Crystal	Space group	Functional	Hole effective mass (harmonic mean over directions) [mₑ]
Al1 In1 O3	No. 161	mBJ	3.106